Calculated properties

r2SCAN+rVV10//rev-vdW-DF2 predicts that the overall ALD reaction Mo(CH₂CHCHCH₂)₃(g) + 6 HCHO(g) → Mo(s) + 6 C₂H₂(g) + 6 CO(g) + 9 H₂(g) (remark: this method missed its lab check, putting depositions too far uphill) has a ΔE_rxn (electronic) of 16.75 eV, a reaction free energy at 200 °C with each gas at 1 bar of 5.05 eV, a reaction free energy at 300 °C with each gas at 1 bar of 3.06 eV and a reaction free energy at 400 °C with each gas at 1 bar of 1.04 eV.
RPBE//rev-vdW-DF2 predicts that the reaction Ru(C2H5)Cp(CO)2(g) + 7 O2(g) → Ru(s) + 7 CO2(g) + 2 CO(g) + 5 H2(g) (remark: this method missed its lab check, putting depositions too far uphill) has a ΔE_rxn (electronic) of -25.59 eV, a reaction free energy at 200 °C with each gas at 1 bar of -29.79 eV, a reaction free energy at 300 °C with each gas at 1 bar of -30.50 eV and a reaction free energy at 400 °C with each gas at 1 bar of -31.22 eV.